First-principles data

r2SCAN+rVV10 gives Ag2 Cr1 Te4 (space group Imma, No. 74) a Fermi-level DOS including spin-orbit effects of 0.50 per eV per atom.
r2SCAN+rVV10 gives Bi1 Na1 S1 Te1 (space group R3m, No. 160) an electron density-of-states effective mass of 0.30 m_0, an effective density of states in the conduction band at room temperature of 4.1e+18 per cm³, an energy separation between the two lowest conduction bands of 0.83 eV, a mh of 1.0 m_0, a mdh* of 6.2 m_0 and an effective density of states at the valence band edge at room temperature of 3.9e+20 per cm³.
r2SCAN gives Au2 Zn1 (space group Cmcm, No. 63) a bare intraband plasma frequency ħω_p of 7.55 eV, a lowest bare plasma energy over all polarisations of 6.88 eV, a plasmonic quality factor −ε1/ε2 at 633 nm of 1.8, a solar absorptance at zero transmittance of 22 %, a luminous transmittance of a 10 nm thick film of 35 % and a hyperbolic bandwidth of 0.00 eV.
r2SCAN gives Ga3 Hf1 Ni4 (space group P4/mmm, No. 123) a Hf-5d N(EF) per eV per Hf atom of 0.57, a Ni-3d N(EF) per eV per Ni atom of 0.50, a Ga-4s N(EF) per eV per Ga atom of 0.052 and a Ga-4p N(EF) per eV per Ga atom of 0.25.
r2SCAN predicts that Au4 Si4 Sr3 (space group Immm, No. 71) has a Fermi-level DOS including spin-orbit effects of 0.43 per eV per atom.
r2SCAN+rVV10 predicts that C4H12N2O13Sr2 (space group P-1, No. 2) has an electron effective mass at 9° from the b axis of 22 m_0 and an electron effective mass in a direction tilted 8 degrees from the a axis of 36 m_0.
r2SCAN predicts that CoGa2 (space group Cmcm) has a computed bandgap of 0.0 eV.
r2SCAN gives scandium monogermanide (ScGe) (space group I41/amd, No. 141) an average Bader volume per Sc atom of 11.9 Å3 and an average Bader volume per Ge atom of 26.2 Å3.